CrAsSe4 [C2/m] (spins parallel) was studied in LDA, where its magnetic moment equals 0.30 μB/atom.